With r2SCAN with semicore states, we obtain for a Ga atom (bonded to 5 O at 1.86 to 2.14 Å) in amorphous GaZnO_x (Ga/Zn = 5/1) (melt-quench model no. 7, without defects) (remark: such values missed their lab check; a learned potential made the glass) a NQCC C_Q for Ga-71 of 24.6 MHz. With LAK on r2SCAN geometries, we obtain for a Zn atom (neighbours O at 1.92, 1.95 and 2.03 Å; H at 1.75 Å; nearest metal Zn at 2.96 Å; 1.75 Å from the defect) at an O vacancy holding one H (charge +1; as H on metal; the missing O was bonded to 4 Zn; nearest metals Zn at 1.9 Å, Zn at 2.0 Å, Zn at 2.1 Å, Zn at 2.7 Å and Zn at 3.4 Å) in amorphous InZnO_x (In/Zn = 1/3) (remark: such values missed their lab check; a learned potential made the glass) a ⁶⁷Zn NMR quadrupolar coupling parameter C_Q of -20.2 MHz and an asymmetry parameter η of the electric field gradient tensor of 0.25. With r2SCAN+rVV10//rev-vdW-DF2, we obtain for Hf(MeCp)2 adsorbed on Hf/N-terminated HfN(100) (remark: the same calculation in rev-vdW-DF2 missed its lab check) a formation energy, ΔE_form, using solid Hf, CH4 gas and H2 gas as references of 11.07 eV. With HSE06, we obtain for an O atom (bonded to 3 Al at 1.79 to 1.89 Å; 7.6 Å from the defect's centre; 2.8 Å into the amorphous Al2O3 from the interface) at interstitial H (charge -1; 2.3 Å into the amorphous HfO2 from the interface) in a stack of amorphous HfO2 on amorphous Al2O3 (remark: one small model of the interface) an IAO partial charge on O in the ground state of -0.89 e. With r2SCAN+rVV10, we obtain for the reaction O-H* + ZnEt2 → O-ZnEt* + C2H6 (first ligand exchange) on monoclinic ZrO2(001) bearing 7.5 bridging OH per nm² (hydroxylated) (1.07 nm² supercell) (remark: not checked against measurements) an initial-state adsorption energy ΔE_ads (negative if energetically favourable) of -1.17 eV, a reaction energy with reactants and products at infinite separation of -2.07 eV, a ΔE_rxn (separated reactants → separated products, best site found) of -2.13 eV, a relative energy of the adsorbed product state before desorption (separated reactants = 0) of -2.26 eV and a ΔE for desorption of the volatile product of 0.19 eV. Calculations on the first transition state in the aqueous cleavage of the Si-Si bond of SiF2-Si on an edge of a ten-atom cage cut from silicon and capped with H, as on a (100) face (a cluster model of silicon) by F⁻ with NH4⁺ (3 further explicit waters, etchant at 1 mol/L, its parts already together, associative path; at this point: Si-F forms) with B3LYP-D4/C-PCM yield a distance between the central Si and the leaving Si of 2.343 angstrom, an imaginary frequency (absolute value) of 107 cm⁻¹, a r(Si–F, forming) of 2.362 angstrom and a ∠(incoming group···central atom–leaving group) of 82 deg. With r²SCAN, we obtain for interstitial P (P_i) diffusion in tetragonal NbAl3 [I4/mmm] (remark: not checked against measurements) a migration energy for three-dimensional diffusion excluding zero-point energy of 0.86 eV and a ZPE-corrected migration barrier for 3D diffusion of 0.84 eV. Calculations on the reaction CH3* + H* → CH4(g) (recombinative desorption) at facing atoms of two dimer rows (Si-CH3 and Si-H) on otherwise H-covered Si(001)-2×1 (2.36 nm² cell) with rev-vdW-DF2//r2SCAN+rVV10 (remark: r2SCAN+rVV10 missed its lab check on barriers) yield an E_a of 2.66 eV and a transition-state energy relative to the adsorbed products of 0.67 eV. With LDA, we obtain for SnS-type Janus monolayer SnGeS2 having Ge–S atoms on the top face and Sn–S atoms on the bottom face (relaxed from a polar initial structure) (remark: not checked against measurements) a lattice parameter (armchair) of 4.078 angstrom, a length of the zigzag lattice vector of 3.830 angstrom, a distance between the top and bottom atomic planes of 2.71 angstrom, a polar cation displacement along the armchair direction of 0.307 angstrom, an in-plane 2D electric polarization of 296 pC/m and a change in electrostatic potential from the vacuum below to the vacuum above of -0.421 V. With HSE06 ΔSCF on r2SCAN+rVV10 geometries, we obtain for a Cl atom (in Cl2OS; bonded to S; Cl-S 2.06 Å) of reacted SOCl2 (turned into CH3Cl2OS (with CH3 from the slab, on Si)) on SiO2(101) (α-cristobalite, OSiMe3: 2.4 nm⁻², OH: 2.4 nm⁻²) (adsorbed at a surface density of 0.61 × 10¹⁴ per cm²) (remark: not checked against measurements; one of several forms of this termination; other products may be lower; less sure, as electrons probably drifted into a level that the hole pulls down) a Cl 2p3/2 binding energy shift relative to Cl bonded to S in gas-phase SOCl2 of -1.43 eV. Calculations on the oxygen vacancy with 2 added hydrogen atoms near the interface of Al2O3 on Ga-terminated GaAs(001) (0.1 Å into the amorphous Al2O3 from interface 1, the upper cation-terminated (001) face of GaAs against Al2O3) with HSE06 (remark: one site in one model; includes a wider rearrangement of the stack; a lower structure may be missing; the passivant doesn't stay bonded at the defect; not checked against measurements) yield a dissociation energy into 2 free H atoms, Fermi level at the VBM of GaAs of 4.39 eV. Calculations on Li on Ga's site next to Sn on Ga's site in wurtzite GaN [P63mc] (charge 0, spin 1/2, about C1 symmetry, nucleus: N with 4 Ga at 1.95 Å, 2.99 Å from the atom with the most spin) with r2SCAN on HSE06 geometries (remark: in a test radical the isotropic part was over 25% off the all-electron value) yield an isotropic part of the nitrogen-14 hyperfine tensor of 4.91 MHz and a ¹⁴N dipolar HFCC A_dip (A∥ = A_iso + 2A_dip) of 3.02 MHz. With HSE06, we obtain for a near-interfacial As vacancy in the Al2O3/InAs(001) heterostructure (In-terminated substrate) (2.0 Å from interface 1 toward the InAs bulk, top cation-terminated (001) InAs/Al2O3 boundary, bonds to 4 In) (remark: one site in one model; one charge is only metastable; includes a wider rearrangement of the stack; the defect moves or rebonds away from this site; a charge may be bound only by the small cell; this method missed its lab check) a thermodynamic charge-state transition energy (0/-1) from the valence band top of InAs of 1.02 eV, an E_CBM(InAs) − ε(0/-1) of -0.78 eV, a (0/-1) charge transition level above the VBM of amorphous Al2O3 of 3.37 eV and a conduction band minimum of amorphous Al2O3 minus the (0/-1) charge transition level of 2.07 eV. Calculations on an O atom (neighbours In at 2.01 Å (which has 5 O), In at 2.11 Å (5 O), In at 2.19 Å (5 O); 2.63 Å from the defect) at an O vacancy (charge +2; the missing O was bonded to 3 In and 1 Ga; nearest metals In at 2.3 Å, In at 2.4 Å, Ga at 2.4 Å, In at 2.5 Å and Ga at 3.7 Å) in amorphous In-Ga-Zn oxide (In:Ga:Zn = 3:2:1) with HSE06 ΔSCF on r2SCAN geometries (remark: not checked against measurements; a learned potential made the glass; without the cell's charged background, about 0.2 eV higher per unit of positive charge) yield an O 1s core-level binding energy shift relative to the O average in the defect-free film of 0.34 eV. Calculations on an O atom (in C4H10AlO; bonded to C and Al, and to Al of the surface) of reacted AlMe2(OiPr) (split into C4H10AlO (on Al and N) and CH3 (on Al)) on pristine AlN (10-10) facet (adsorbed at a surface density of 0.59 × 10¹⁴ per cm²) with r2SCAN on r2SCAN+rVV10 geometries (remark: other products may be lower) yield an O Bader charge (ground state) of -1.45 e, a final-state partial charge on O from Bader analysis, including the charge of the core hole of -0.85 e and a Bader electron gain ΔN of the adsorbate in response to core ionization (overestimates the transferred charge) of 0.17. With r²SCAN, we obtain for MgZnO2 (Pmc21) with Nb on 12.5% of the Zn sites (2.6×10²¹ cm⁻³) (ordered alloy, periodic array of neutral dopants, at the undoped r2SCAN lattice, site symmetry m, no spin-orbit coupling) (remark: not checked against measurements; the host is distorted throughout the cell; another form is close in energy, and other methods may prefer it) a calculated lowest majority-spin in-gap impurity band centre, E − E_VBM of 2.69 eV, a calculated E_min(IB, majority spin) − E_VBM for the lowest in-gap impurity band of 2.08 eV, a calculated top of the lowest majority-spin impurity band in the gap above the valence band edge of 2.89 eV, a lowest in-gap impurity-band filling (majority spin) of 100 %, a localization on Nb of the lowest majority-spin impurity band in the gap of 5 % and a fraction on the neighbours of Nb of the lowest majority-spin impurity band in the gap of 2 %.